{"formula": "TiCu on ZnO(0001)", "xc": "r²SCAN", "areal energy density of the interface [J/m^2]": -3.31}
{"formula": "α-Pt₂Si(100) deposited on trigonal BaMg₂Bi₂(10-11)", "xc": "r2SCAN+rVV10", "shortest interatomic distance across the interface [Å]": 2.68, "interface dipole potential [eV]": 2.17}